Computed values

GGA-PBE predicts that rhombohedral intermetallic MgHfBi₂ (R3̄m, rhombohedral) (remark: doubtful: it includes the strain energy of another functional's geometry) has a ΔEf of -0.04 eV atom⁻¹.
MACE-MPA-0 (machine-learned potential) gives monoclinic Hg₃S₂Se (Cm, monoclinic) a ΔEf of -0.16 eV atom⁻¹.
GGA-PBEsol predicts that rhombohedral intermetallic La₃Pt₂ (R3̄, rhombohedral) has a ΔEf of -0.92 eV atom⁻¹.
GGA-PBE gives rhombohedral dysprosium iron carbide (Dy₄Fe₃C₆) (R3̄m, rhombohedral) a ΔEf of 0.48 eV atom⁻¹.